Computed values

At the PBEsol + Boltzmann transport level, orthorhombic Ir1 Ta1 [Pmma, #51] (remark: the same calculation in r2SCAN missed its lab check; the phonons aren't converged; the lattice has imaginary phonons at 295 K in one or more functionals; the mean free path is too short for Boltzmann transport to be reliable) shows an electrical resistivity due to phonon scattering at 673 K, current along a of 104 micro-ohm cm, a b-axis phonon-limited resistivity at 673 K of 56.1 micro-ohm cm, a ρ$_c$(673 K), phonon-limited of 59.9 micro-ohm cm and an average electrical resistivity over crystal directions at 673 K, phonon scattering only of 68.0 micro-ohm cm.